Computed values

| compound | space group | functional | result |
|---|---|---|---|
| La4Rh2Sn | Cc | r²SCAN | states at Fermi level with spin-orbit coupling 0.68 per eV per atom |
| orthorhombic ScRhAl2 | Cmcm, orthorhombic | r²SCAN | width of hyperbolic range 0.00 eV; mean interband ε2 from 800 to 2500 nm 34 |
| monoclinic MgAs4 | P21/c, monoclinic | HSE06 | calculated band gap 0.7 eV |
| cubic Pb2HoAl3O8 | Pn-3m, cubic | r²SCAN | electron density of states mass 1.6 m_e; effective density of conduction states at 300 K 5.3e+19 per cm³; distance to the next conduction band 0.00 eV; hole mass 3.0 m_e; hole density of states mass 6.5 m_e; effective density of valence states at 300 K 4.2e+20 per cm³ |